Calculated properties

crystal & system & functional & remark & ¹³C Fermi contact term a [MHz] & ¹³C anisotropic hyperfine parameter b (A∥ = a + 2b) [MHz] \\
\hline
4H-SiC & C$_\text{Si}$–Mg$_\text{Si}$, 4H polytype, charge -1, spin 1/2, on the quasi-cubic site of Si and the quasi-cubic site of Si, about C1 symmetry, nucleus: C with 3 Si at 1.82 to 1.83 Å and 1 Mg at 2.08 Å, 3.42 Å from the atom with the most spin & r²SCAN on HSE06 geometries & rough, as it's sensitive to the k-mesh; in a test radical the isotropic part was over 25% off the all-electron value & 5.99 & 3.06 \\
cubic diamond (C) & Tc$_\text{C}$, charge 0, spin 1/2, about D2d symmetry, nucleus: C with 3 C at 1.50 to 1.51 Å and 1 Tc at 1.83 Å, 1.83 Å from the atom with the most spin, mean of 4 alike & r²SCAN on HSE06 geometries & in a test radical the isotropic part was over 25% off the all-electron value & -13.4 & 0.72 \\